rev-vdW-DF2//r2SCAN+rVV10 predicts that tetrakis(dimethylamido)hafnium adsorbed on a full inhibitor layer of butylphosphonic acid (bound by BuPO3H2 + OH* → PC4H10O3* + H2O; 3.3 per nm²), less one molecule per cell, on amorphous HfO2 surface with an OH density of 6.7 nm⁻² (1.19 nm² cell) (remark: not checked against measurements; one patch of a glass that a learned potential made) has an adsorption energy of the intact molecule, negative when bound of -0.86 eV.

r2SCAN+rVV10 gives pseudomorphic Au on Al(100) (3 monolayers) a Φ of 5.20 eV, a shortest bond from the contact layer to a substrate Al atom of 2.70 Å, a magnitude of the topmost atomic layer's Hirshfeld magnetic moment per atom (spin only) of 0.00 Bohr magnetons and a top-layer d-band center, εd − EF of -3.60 eV.

DFT-r2SCAN predicts that F on N's site in YAl3N4 [Cm] (an ordered alloy, on the 2a site with 4 Al neighbours at a mean 2.02 Å) (remark: this charge state isn't settled) has a d_min(F–Al), q = +2 of 1.96 Å, a fluorine displacement from the lattice site in the +2 charge state of 0.46 Å, a d_min(F–Al), q = 0 of 1.95 Å and a fluorine displacement from the lattice site in the 0 charge state of 1.11 Å.

PBEsol on HSE06 geometries gives the Cl(O)-v(O) complex in monoclinic zirconia (charge -2, spin 1/2, on the O site with 4 Zr at a mean 2.21 Å and the O site with 3 Zr at a mean 2.09 Å, about C1 symmetry, nucleus: Zr with 7 O at 2.05 to 2.40 Å, 5.65 Å from the atom with the most spin) (remark: hardly checked against measurements for such a metal; much of the isotropic part may be the PAW potential's error; the isotropic part is numerically unsure by about 3 MHz; the orbital term is left out, and may be large; the isotropic part lacks core polarization) a ⁹¹Zr Fermi contact term A_iso of -9.30 MHz.

DFT-r2SCAN gives an In atom (bonded to 4 O and 1 H; to 5 O without the defect; 2.22 Å from the defect) at an O vacancy holding one H (charge +1; as H on metal; the missing O was bonded to 2 In and 1 Ga; nearest metals Ga at 1.8 Å, In at 2.1 Å, In at 2.2 Å, Ga at 3.1 Å and Ga at 3.2 Å) in amorphous In-Ga-Zn oxide (In:Ga:Zn = 1:3:2) (remark: such values missed their lab check, which had only other elements; a learned potential made the glass) a ¹¹⁵In nuclear quadrupole coupling constant (C_Q) of 364 MHz and an EFG tensor asymmetry of 0.74.

rev-vdW-DF2 gives solid Co(cod)(C5H5) (molecular crystal, space group P21/c, 4 formula units per primitive cell) (remark: this method missed its lab check on differences between like compounds) a ΔZPVE (solid → vapor) of -2.9 kJ/mol.

DFT-PBEsol predicts that interstitial Mg in wurtzite AlN [P63mc] (in the lowest form on its migration path) (remark: a rival form or path lies close; not checked against measurements) has a lowest eigenvalue of the elastic dipole tensor in charge state +2, with the Fermi level at the VBM (positive for lattice expansion) of 7.8 eV, an intermediate principal double-force moment of the defect (elastic dipole, positive = expansive), charge +2, Fermi level at the top of the valence band of 7.8 eV and a highest principal component of the elastic dipole tensor, P_max (charge state +2, Fermi level at the valence band maximum, positive for expansion of the host) of 20.2 eV.

r2SCAN ΔSCF predicts that B on N's site in BN [F-43m] (charge +2, atom: N with 4 B at 1.49 to 1.64 Å, 2.5 Å from the defect) (remark: such values missed their lab check) has a N 1s initial-state CLS vs. defect-free bulk of 1.84 eV.

PBE0-D3(BJ)/SMD//B3LYP-D4 with 12 explicit outer waters gives the solution-phase equilibrium [Co(H2O2)(O2)(H2O)4]⁺ ⇄ [Co(HO2)(O2)(H2O)4] + H⁺ (solvent: water) (ligand, in any protonation state: peroxide) (remark: the same calculation in ωB97M-V/SMD missed its lab check; the method's mean absolute error on like measurements is 2.2 log units; a ligand is largely a radical, so the oxidation state is only formal) a negative base-10 logarithm of the acid dissociation constant at 25 °C of 5.1.

scalar-relativistic ωB97M-V gives an isolated pair of neutral Zn and Ir atoms (lowest electronic state found, classical scattering by the repulsive part of the potential, by centre-of-mass energy) (remark: not checked against measurements) a MTCS at 100 eV of 4.45 Å², a MTCS at 300 eV of 2.86 Å², a MTCS at 1000 eV of 1.64 Å² and a MTCS at 3000 eV of 0.930 Å².

HSE06 on r2SCAN+rVV10 geometries gives a freestanding Hf0.5Zr0.5O2 membrane with (101) faces and 8 cation layers, derived from the polar oIII polymorph (Pca2_1) (polar axis c, Hf and Zr in alternate planes, at +1.5% biaxial strain, bare) (remark: not checked against measurements) a ΔE_bulk of the parent crystal at the same strain vs. the strain-free m-phase (P21/c) of 83.5 meV per cation.

rev-vdW-DF2 predicts that Br2 adsorbed on bare C54-TiSi2(001) (coverage 0.64 per nm², reacted: split into 2 × Br (on Ti), 1 Br-Br bond opened) (remark: the thin slab distorts; the surface is metastable, as it has a lower form) has a shortest Br_ads–Ti_surf bond distance of 2.42 Å.

DD-RSH-CAM gives Ru(W) in tungstenite (tungsten disulfide) [P63/mmc, No. 194] a d_min(Ru–S), q = +1 of 2.34 Å, a ruthenium displacement from the lattice site in the +1 charge state of 0.14 Å, a d_min(Ru–S), q = 0 of 2.31 Å, a ruthenium displacement from the lattice site in the 0 charge state of 0.28 Å, a d_min(Ru–S), q = -1 of 2.28 Å and a ruthenium displacement from the lattice site in the -1 charge state of 0.37 Å.

RPBE predicts that MeNH2 adsorbed on bare Rh(111) (coverage 1.01 per nm², intact) has a shortest N_ads–Rh_surf bond distance of 2.20 Å.

scalar-relativistic MP2 gives the F + Sc system (two neutral atoms in free space) (lowest electronic state found, head-on collision, by centre-of-mass energy) (remark: not checked against measurements) a minimum approach distance at an energy of 1000 eV of 0.3761 Å and a minimum approach distance at an energy of 3000 eV of 0.2308 Å.

binary-encounter-Bethe (BEB) theory on Hartree-Fock orbitals with an ωB97M-V threshold gives gaseous Ru(allyl)2(cod) (name: bis(allyl)(1,5-cyclooctadiene)ruthenium) (remark: not checked against measurements; Hartree-Fock's electronic state may differ from DFT's) an electron-impact ionisation rate coefficient for Maxwellian electrons at kT = 2 eV of 1.5e-15 m³/s, an electron-impact ionisation rate coefficient for Maxwellian electrons at kT = 3 eV of 1e-14 m³/s, an electron-impact ionisation rate coefficient for Maxwellian electrons at kT = 5 eV of 5.8e-14 m³/s and an electron-impact ionisation rate coefficient for Maxwellian electrons at kT = 10 eV of 2.8e-13 m³/s.

DFT-HSE06 gives interstitial Co in 4H-SiC [P63mc] (4H polytype, charge +1, spin 1, about C3v symmetry, nucleus: Si with 4 C at 1.88 to 1.90 Å, 3.78 Å from the atom with the most spin, mean of 3 alike) (remark: the isotropic part lacks core polarization) a ²⁹Si principal hyperfine coupling constant (smallest in magnitude) of -5.68 MHz, a middle principal silicon-29 HFC value by magnitude of -5.99 MHz and a largest-magnitude principal component of A(²⁹Si) of -7.89 MHz.

DFT-PBEsol predicts that the band of the O-H stretch of hydrogen-bonded OH bonded to two Al (the 2nd highest in wavenumber of 3 such; 3 modes per cell) at the reacting site after the step O-H* + MoF6 → O-MoF5* + HF on hydroxylated α-Al2O3(0001) (15.3 bridging OH/nm²) (1.4 nm² cell) (remark: not checked against measurements; the product may have lower forms) has an IR intensity per cell with the field normal to the surface of 110 km/mol.

r2SCAN+rVV10//rev-vdW-DF2 gives (CH3)3CNH2* → CH3C(CH3)CH3* + NH2* on N/Ti-terminated TiN(100) (remark: not checked against measurements) a reaction energy at infinite separation of the adsorbed species of 0.20 eV.

RPBE//rev-vdW-DF2 gives the reaction Ru(chd)(CO)3* → Ru(chd)(CO)2* + CO* on Ru(0001) precovered with 3.8 NH per nm² (1.59 nm² cell, chd: 1,3-cyclohexadiene) an intrinsic activation energy of the surface step, from the adsorbed reactant of 0.01 eV, an apparent activation energy relative to the gas-phase reactant of -0.53 eV and an ETS(covered) − ETS(clean), both relative to the gas phase of 0.52 eV.

DFT-PBEsol predicts that the polar Pca2₁ phase of HfO2 with 3.12 cat.% Ca and compensating vacancies on 1.56% of O sites ((111) film at 0% biaxial strain, one quasi-random Hf31CaO63 cell, uniform polarization reversal with the polar and spacer layers swapping roles) (remark: not checked against measurements) has an energy of the polarization-reversed state with respect to the starting state, for a fixed dopant arrangement of 18.4 meV per formula unit and a spontaneous polarisation along c, taken as half the switched charge of 50.6 μC/cm2.

optB88-vdW//rev-vdW-DF2 gives the reaction AlF3* → AlF2* + F* on W(110) (remark: the same calculation in rev-vdW-DF2 missed its lab check) an intrinsic activation energy of the surface step, from the adsorbed reactant of 0.62 eV and an apparent activation energy relative to the gas-phase reactant of -1.38 eV.

transition-state theory on PBE0-D3(BJ) predicts that the gas-phase reaction CrO2(OiPr)2 → CrO2H(OiPr) + Me2CO (remark: not checked against measurements) has a decadic logarithm of k∞ in s⁻¹ at a temperature of 200 °C of -7.8, a decadic logarithm of k∞ in s⁻¹ at a temperature of 300 °C of -4.0 and a decadic logarithm of k∞ in s⁻¹ at a temperature of 400 °C of -1.4.

HSE06-D3(BJ)//r2SCAN+rVV10 gives HfCl4 adsorbed on a full inhibitor layer of acetic acid (bound by AcOH + OH* → C2H3O2* + H2O; 3.4 per nm²), less one molecule per cell, on amorphous SiO2 with 4.1 OH per nm² (1.45 nm² cell) (remark: not checked against measurements; one patch of a glass that a learned potential made; the slab has a lower form) an adsorption energy of the intact molecule, negative when bound of -1.24 eV.

harmonic transition-state theory on r2SCAN+rVV10//rev-vdW-DF2 gives the surface reaction cyclo[CH2CH2CH2CH2CH](ads) → cyclo[CH2CH2CH2CHCH](ads) + H(ads) on Co(0001) (remark: the same calculation in rev-vdW-DF2 missed its lab check on barriers) a log₁₀ of the forward rate constant kf (s⁻¹) at 200 °C of 12.3, a log₁₀ of the forward rate constant kf (s⁻¹) at 300 °C of 12.4, a log₁₀ of the forward rate constant kf (s⁻¹) at 400 °C of 12.6 and a base-10 logarithm of the per-site reverse rate constant in s⁻¹ at 300 °C and unit coverages of 8.3.

scalar-relativistic LDA predicts that the He + Hf system (two neutral atoms in free space) (lowest electronic state found, relative to the separate atoms) (remark: not checked against measurements; lacks spin-orbit coupling, which matters here) has an interaction energy at a separation of 0.6 Å of 137.1 eV, an interaction energy at a separation of 0.7 Å of 81.48 eV, an interaction energy at a separation of 0.8 Å of 50.58 eV, an interaction energy at a separation of 0.9 Å of 32.13 eV, an interaction energy at a separation of 1 Å of 20.49 eV and an interaction energy at a separation of 1.1 Å of 12.96 eV.

HSE06 on r2SCAN geometries predicts that an In atom (with a share of the trapped electrons; neighbours O at 2.08, 2.13, 2.17 and 2.59 Å; nearest metal In at 2.89 Å; 1.43 Å from the defect) at an O vacancy holding one H (charge -1; as H on metal; the missing O was bonded to 3 In; nearest metals In at 1.4 Å, In at 1.9 Å, In at 2.3 Å, In at 3.1 Å and In at 3.8 Å) in amorphous In2O3 (remark: such values missed their lab check, which had only other elements; a learned potential made the glass; metals trap two of the electrons, and in HSE06 such forms are almost never as stable as charge +1) has a ¹¹⁵In nuclear quadrupole coupling constant (C_Q) of 258 MHz and an EFG tensor asymmetry of 0.71.

ωB97M-V//ωB97X-D3(BJ) gives the gas-phase dissociative ionization e⁻ + AlHF → AlH⁺ + F + 2 e⁻ (remark: not checked against measurements) a thermochemical threshold Eth(0 K) of 13.32 eV.

PBE0-D3(BJ) gives the gas-phase reaction Bi(NHtBu)3 → Bi(NH2)(NHtBu)2 + Me2C=CH2 an imaginary frequency of the transition state (absolute value) of 936 cm^-1, a breaking C-H bond length in the transition state of 1.732 Å, a breaking N-C bond length in the transition state of 1.551 Å and a N···H separation in the TS structure for the nascent bond of 1.130 Å.

a collision-limit estimate on CCSD(T)//PBE0-D3(BJ) with Lindemann falloff predicts that the gas-phase reaction Co(CH2CHCH2)(CO)3 → Co(CH2CHCH2)(CO)2 + CO (remark: not checked against measurements; a large T1 diagnostic) has a log10 of the upper limit to the rate constant in s⁻¹ at 300 °C in 100 Pa of N2 of 5.7.

rev-vdW-DF2 on r2SCAN+rVV10 geometries predicts that one Bi atom on free-standing monolayer 1H-MoTe2 with two Te vacancies, one in each face and as close as they can be (remark: not checked against measurements; leaving the opening costs more) has an energy barrier for passing through the monolayer from the landing site of 0.78 eV.

BEEF-vdW on rescaled rev-vdW-DF2 geometries gives Ni in place of one Co atom 1.9 Å below the Co/Si-terminated CoSi2(110) surface (remark: the same calculation in rev-vdW-DF2 missed its lab check on pure metals) a substitution energy (Ni taken from ferromagnetic solid Ni, Co returned to ferromagnetic solid Co) of 0.01 eV and an energy change on moving the impurity to this site from an equivalent site 3.8 Å below the surface of -0.04 eV.